compound & space group & system & theory & remark & result \\
\hline
adsorbate-free InP(110) & - & etch step CH2F2(g) → CH2F (on 1 P) + F (on 1 In) (CH2F2 breaking its C-F bond), 1.47 nm² surface cell & rev-vdW-DF2//r2SCAN+rVV10 & not checked against measurements & pre-reaction adsorption energy, negative for a bound state -0.30 eV; energy change from the separated reactants to the product -0.99 eV \\
bare Cu(110) & - & ordered monolayer of the carboxylic acid C19H38O2 (R-COOH → RCOO* + ½ H2, R = octadecyl), 3.72 molecules per nm², 1 per cell & rev-vdW-DF2 & not checked against measurements & substrate workfunction (WF) before SAM deposition 4.73 eV \\
amorphous Ga-Zn oxide (Ga:Zn = 5:1) & - & O atom (bonded to 3 Ga; 3.46 Å from the defect) at an O vacancy (charge 0; the missing O was bonded to 3 Ga; nearest metals Ga at 1.6 Å, Ga at 1.7 Å, Ga at 2.1 Å, Zn at 2.8 Å and Ga at 3.0 Å) & HSE06 on r2SCAN geometries & such values missed their lab check; a learned potential made the glass & ¹⁷O quadrupole coupling constant (C_Q) 4.39 MHz \\
In$_2$O$_3$ with an amorphous structure & - & O atom (bonded to 3 In; 2.91 Å from the defect) at interstitial H (charge +1; as a hydroxyl; nearest metals In at 2.6 Å, In at 2.7 Å, In at 2.7 Å, In at 2.9 Å and In at 2.9 Å) & r²SCAN & not checked against measurements; a learned potential made the glass; without the cell's charged background, about 0.2 eV higher per unit of positive charge; with the core hole its sign may differ & O 1s binding energy shift in the initial-state approximation, relative to the O mean in the pristine film -0.17 eV; defect-induced initial-state shift in the O 1s binding energy of the same atom 0.10 eV \\
subsurface interstitial B under the Si-terminated PtSi(011) surface & - & axes b < a < c, 1.3 B atoms/nm², most stable site up to 2.37 Å deep & rev-vdW-DF2 & this method missed its lab check on pure metals; a host atom moved far off its site & boron absorption energy (gas reference: BH$_3$ minus 3/2 H$_2$, negative for exothermic uptake) 0.87 eV \\
Si$_2$H$_6$ on Si-terminated tetragonal WSi$_2$(112) with 6.4 preadsorbed Br atoms per nm² & - & surface cell area 1.24 nm² & optB88-vdW//rev-vdW-DF2 & the same calculation in rev-vdW-DF2 missed its lab check on clean surfaces; the surface itself rearranges; the layer has a lower arrangement that the search missed & binding energy to the surface (negative if bound) -0.47 eV; ΔΔE_ads vs. clean surface (positive = weaker binding) 0.00 eV \\
O interstitial at the Al-terminated θ-CuAl$_2$(001)–Ta-terminated WC-type TaN(0001) coincidence interphase boundary & - & A = 1.08 nm² per solute, coincidence lattice of 3:15 surface meshes, azimuthal rotation 15°, TaN strained by 0.1% and -3.7% & RPBE & the same calculation in r2SCAN missed its lab check; an idealized interface, with no sites tried inside the TaN; the conductor would break within itself first; the fracture surfaces are metastable & change in ideal work of separation per segregant atom, Rice-Wang thermodynamic model, segregant on the CuAl$_2$ fracture surface (negative if embrittling) -0.16 eV \\
β-Ga$_2$O$_3$ & C2/m & aluminum–lithium defect pair (Al$_{Ga}$–Li$_{Ga}$), charge -1, spin 1/2, on the Ga site with 4 O at a mean 1.84 Å and the Ga site with 6 O at a mean 2.00 Å, about C1 symmetry, nucleus: Ga with 4 O at 1.83 to 1.86 Å, 4.27 Å from the atom with the most spin & HSE06 & the isotropic part lacks core polarization & ⁶⁹Ga A-tensor eigenvalue of least magnitude -3.14 MHz; ⁶⁹Ga principal hyperfine coupling constant (second largest in magnitude) -3.67 MHz; principal value of A(⁶⁹Ga) with the greatest magnitude -3.99 MHz \\
t-Hf$_{0.5}$Zr$_{0.5}$O$_2$:Ho (P42/nmc) with 12.5% Ho on the cation sublattice and 3.12% charge-compensating V_O on the O sublattice & - & 0 GPa, Hf$_{14}$Zr$_{14}$Ho$_4$O$_{62}$ quasirandom supercell, single configuration & HSE06 on r2SCAN+rVV10 geometries & not checked against measurements; 4f levels left out & calculated band gap (counting any defect levels) 5.65 eV \\
gaseous VH(vinyl)3 & - & name: hydridotrivinylvanadium & ωB97M-V without VV10//ωB97X-D3(BJ) & - & total dipole moment 2.07 D \\
the product complex of the gas-phase silylation NbCp(CO)4 + SiH4 → Nb(SiH3)(CO)4 + CpH & - & singlet & ωB97X-D3(BJ) & - & entropy with respect to the infinitely separated reactants (298 K, 1 bar) -145.9 J/(mol K); Hirshfeld charge of the first reactant fragment 0.12 e \\
the reaction Ir(EtCp)(cod)* → Ir(cod)* + (EtCp)* on Ir(111) precovered with 3.7 CO per nm² & - & 1.61 nm² cell, cod: 1,5-cyclooctadiene & harmonic transition-state theory on rev-vdW-DF2 & this method missed its lab check on clean surfaces' barriers; the barrier may be too high, as the path starts above the reactants' lowest state; any barrier to entering the layer is left out; DFT didn't follow the whole path; may be too fast, as any rise to the separated fragments isn't counted & log10 of the probability of reaction per impinging gas molecule at 300 °C, provided the layer does not block it -3.2 \\
amorphous gallium zinc oxide with an atomic Ga:Zn ratio of 1:1 & - & O atom (bonded to 2 Ga and 1 Zn; 2.73 Å from the defect) at an O vacancy (charge 0; the missing O was bonded to 2 Ga and 1 Zn; nearest metals Ga at 1.4 Å, Zn at 1.9 Å, Ga at 2.0 Å, Ga at 3.3 Å and Ga at 3.4 Å) & HSE06 on r2SCAN geometries & such values missed their lab check; a learned potential made the glass & ¹⁷O quadrupole coupling constant (C_Q) 4.37 MHz \\
SiO$_2$ on Si$_{0.75}$Ge$_{0.25}$(001) biaxially strained to the Si lattice constant & - & Si atom (bonded to 3 Si at 2.35 to 2.55 Å and 1 Ge at 2.47 Å; 2.1 Å from the defect's centre; 7.8 Å into the Si0.75Ge0.25 from the interface) at a Si vacancy (charge -2; 8.9 Å into the Si0.75Ge0.25 from the interface) in a stack & HSE06 ΔSCF & atoms' shifts narrowly missed their lab check; one small model of the interface; the alloy is an ordered stand-in; the frozen core made Si's shifts 12% too large in test molecules & Si 2p CLS vs. the same atom with the defect absent -0.86 eV \\
H$_2$* -> 2 H* on Al-terminated Ni$_2$Al$_3$(10$\bar{1}$1) & - & - & rev-vdW-DF2 & this method missed its lab check & energy barrier for the surface reaction from the adsorbed initial state 0.24 eV; transition-state level on the energy profile, with the gas-phase reactant as zero 0.19 eV \\
diamond cubic Si & Fd$\bar{3}$m & substitutional gold neighboring a vanadium interstitial defect, charge +2, spin 1, about C2v symmetry, nucleus: Au with 4 Si at 2.42 to 2.48 Å and 1 V at 2.75 Å, part of the defect, 2.75 Å from the atom with the most spin & HSE06 & transition-metal guests' couplings missed their lab check & A$_{iso}$(¹⁹⁷Au) 6.25 MHz; ¹⁹⁷Au anisotropic hyperfine coupling b (A$_∥$ = a + 2b) -5.09 MHz \\
TiSi & Pnma & (1 0 0) facet, FeB-type, b < c < a setting, slab thickness 19.5 Å, stepped termination, 4.99 × 7.26 Å surface cell, one of the two faces, Si at a depth of 1.07 Å from the outermost atom & r²SCAN & r2SCAN probably overstates the clean faces' magnetism & net Bader charge -1.13 e; nearest-neighbour Si-Si distance 2.384 Å; local magnetic moment 0.01 Bohr magnetons \\
monolayer WSe$_2$ capped with amorphous HfO$_2$ & - & W atom (bonded to 1 F at 2.22 Å and 5 Se at 2.49 to 2.53 Å; bonded to the added F; 3.1 Å into the monolayer WSe2 from the other interface) at a Se vacancy with added 2 F (charge 0; 1.3 Å into the monolayer WSe2 from the interface) in a stack & HSE06 ΔSCF on HSE06+D3(BJ) geometries & atoms' shifts narrowly missed their lab check; one small model of the interface & chemical shift of the W 4f line relative to its mean in defect-free monolayer WSe$_2$ 0.60 eV \\
C & Fd$\bar{3}$m & oxygen–vacancy pair (O$_{C}$–V$_{C}$), spin state with total moment 3 μB for defect charge -1 and 2 μB for defect charge -2 & DD-r2SCAN & the spin is unsure; a lower electronic state was found; such values missed their lab check & E$_{em}$^vert (e⁻ capture, initial q = -1) 0.22 eV; E$_{abs}$ for electron photoemission to the conduction band from q = -2 (vertical) 0.76 eV; vertical emission energy for radiative hole capture at charge state -2 4.83 eV; vertical photoionization energy for hole emission from charge state -1 5.37 eV \\
shorted FeCAP made of (001)-oriented Pca21 Hf$_{0.5}$Zr$_{0.5}$O$_2$ and (111)-oriented, tantalum-terminated TaN electrodes & - & 8 cation planes thick, ordered alloy, rock-salt TaN strained to fit the film, abrupt single-domain model, polarization counted from cubic fluorite, with 1 O added for each outermost cation at its top interface, polarized away from the top interface, at the interface that the polarization points away from & r2SCAN+rVV10 & not checked against measurements & density of atomic contacts across the interface between film-side Zr and electrode-side Ta 11.4 per nm²; minimum Zr(film)–Ta(electrode) interatomic distance d$_{min}$ 3.07 Å; average length of interfacial contacts between Zr atoms of the film and Ta atoms of the electrode 3.58 Å \\
Ge(111), with one H on each top Ge atom & - & etch step (*Ge)SiI3 + HF(g) → *GeH + SiI3F(g) (HF breaking the last Si-Ge back bond), 1.25 nm² cell & HSE06-D3(BJ)//r2SCAN+rVV10 & not checked against measurements & pre-reaction adsorption energy (negative = favorable) -0.21 eV; reaction energy from separated reactants to separated products -0.05 eV; reaction energy from separated reactants to adsorbed products -0.60 eV; desorption energy of the gas-phase product 0.55 eV \\
CuCl (bulk) & F-43m & etch reaction CuCl(s) + H2O(g) → Cu(OH)(g) + HCl(g) & HSE06-D3(BJ)//r2SCAN+rVV10 & only r2SCAN+rVV10 has a lab check's verdict & overall reaction energy, normalised to the number of atoms removed 3.98 eV \\
(0001)-oriented α-Al$_2$O$_3$ with a hydroxylated surface (15.3 bridging OH sites/nm²) & - & ordered monolayer of the aminosilane C16H34F3NSi (O-H* + R-SiMe2(NMe2) → O-SiMe2R* + HNMe2, R = 12,12,12-trifluorododecyl), grafting density 2.56 molecules/nm², 2 per simulation cell & rev-vdW-DF2 & not checked against measurements & average reaction energy per adsorbate (uncoated surface and gas as reference, negative = favourable) -1.13 eV; SAM formation energy per area vs the unfunctionalized surface and gas-phase precursor (favorable when negative) -2.9 eV/nm² \\
amorphous In-Ga-Zn oxide (In:Ga:Zn = 1:3:2) & - & Zn atom (bonded to 4 O; 3.47 Å from the defect) at interstitial H (charge -1; as H on metal; nearest metals In at 1.9 Å, Ga at 1.9 Å, Zn at 2.0 Å, Ga at 3.1 Å and Ga at 3.3 Å) & r²SCAN & such values missed their lab check; a learned potential made the glass; usually not the lowest form at this charge & C_Q (e²qQ/h) of ⁶⁷Zn -17.6 MHz; EFG asymmetry parameter η 0.77 \\
bare TiO$_2$ anatase (101) surface & - & Cl atom (bonded to Cl) of intact adsorbed Cl2, at a coverage of 0.86/nm² & r2SCAN ΔSCF on r2SCAN+rVV10 geometries & not checked against measurements; less sure, as electrons probably drifted into a level that the hole pulls down & ΔBE(Cl 2p3/2) vs. Cl bonded to Cl in Cl$_2$(g) -1.38 eV; final-state effect on the chlorine 2p3/2 core-level shift from chlorine bonded to another Cl atom in an isolated Cl$_2$ molecule -1.97 eV \\
2H-AlN & - & potassium-on-aluminum substitution, charge -1, spin 1/2, about Cs symmetry, nucleus: Al with 4 N at 1.87 to 1.90 Å, 4.48 Å from the atom with the most spin, mean of 2 alike & HSE06 & the isotropic part lacks core polarization & smallest-magnitude principal value of the ²⁷Al hyperfine tensor 3.26 MHz; principal ²⁷Al hyperfine coupling of second-largest magnitude 3.27 MHz; aluminum-27 A-tensor principal value with the largest magnitude 7.79 MHz \\
amorphous gallium zinc oxide with an atomic Ga:Zn ratio of 2:1 & - & Zn atom (neighbours O at 1.96, 1.99 and 2.36 Å; nearest metal Zn at 2.86 Å; 1.81 Å from the defect) with the most spin in its sphere at an O vacancy (charge +1; the missing O was bonded to 2 Ga and 2 Zn; nearest metals Zn at 1.8 Å, Zn at 1.8 Å, Ga at 2.1 Å, Ga at 2.4 Å and Ga at 3.5 Å) & r²SCAN & a learned potential made the glass; this form is never the stable one in HSE06 & l = 0 component of the spin population in the atom's PAW augmentation sphere 0.100 electrons; p-electron spin moment of the atom within its PAW sphere 0.053 electrons; n$_d$↑ − n$_d$↓ in the atom's PAW sphere 0.006 electrons \\
A-type La$_2$O$_3$ & - & zirconium–vacancy defect pair (Zr$_{La}$–V$_{O}$), q = +3, 4-fold coordinated O site, host O–La bond lengths 2.37–2.45 Å & r²SCAN & such values missed their lab check, which had only other elements & La 3d initial-state CLS (binding-energy scale, perfect-crystal reference) of one atom at a distance of 3.1 Å from the defect centre 0.27 eV; initial-state contribution to the La 3d XPS binding-energy shift from the pristine crystal, averaged over 2 atoms 3.2 Å from the defect centre 0.23 eV; initial-state contribution to the La 3d XPS binding-energy shift from the pristine crystal, averaged over 2 atoms 4.0 Å from the defect centre 0.48 eV; initial-state contribution to the La 3d XPS binding-energy shift from the pristine crystal, averaged over 3 atoms 4.7 Å from the defect centre 0.08 eV \\
Si$_2$N$_2$O-on-silicon system with (001) substrate orientation & - & N atom (bonded to 3 Si at 1.76 to 1.78 Å; 2.4 Å from the defect's centre; 0.2 Å into the Si from the interface) at an O vacancy (charge 0; 0.5 Å into the amorphous Si2N2O from the interface) in a stack & HSE06 ΔSCF & atoms' shifts narrowly missed their lab check; one small model of the interface & N 1s CLS vs. the same atom with the defect absent 0.17 eV \\
alpha-MoO$_3$ & - & argon interstitial defect, chemical potentials referenced to the elemental phases & r2SCAN+rVV10 with HSE06 band edges & a lower state may be missing; not converged with the cell's size; not checked against measurements & E$_{form}$ (E$_F$ at midgap) 3.45 eV; energetically most favorable charge state, Fermi level halfway between VBM and CBM 0.00 e \\
short-circuited Pt/o-Hf$_{0.5}$Zr$_{0.5}$O$_2$/Pt heterostructure (polar Pca2_1 phase, all layers (111)-oriented) & - & 6 cation planes thick, ordered alloy, fcc Pt strained to fit the film, abrupt single-domain model, polarization counted from cubic fluorite, with 1/2 O added and 1/2 H added for each outermost cation at its top interface, polarized away from the top interface & RPBE on r2SCAN+rVV10 geometries & not checked against measurements; an electrode reconstructed; an electrode reconstructed in the reference capacitor; includes any change in the interface's reconstruction & reaction energy for hydroxylating the stoichiometric interface from O$_2$ and H$_2$ at 0 K, uncorrected -1.41 eV per OH added \\
VSi$_2$ & P6$_2$22 & bromine interstitial defect, lowest-energy site, Br kicks out Si and occupies its site, Br coordinated by 5 V and 9 Si, host Si displaced off-lattice, Br referenced to gas-phase Br$_2$ & RPBE on rescaled r2SCAN geometries & not checked against measurements; the lowest interstitial has a host atom off its site, which may take a high barrier to reach; in the undisturbed crystal it would dissolve less, bind to vacancies much more strongly and perhaps move faster & energy of solution ΔE$_{sol}$ (ZPE not included) 7.91 eV; energy of dissolution (r2SCAN ZPVE included) 7.93 eV \\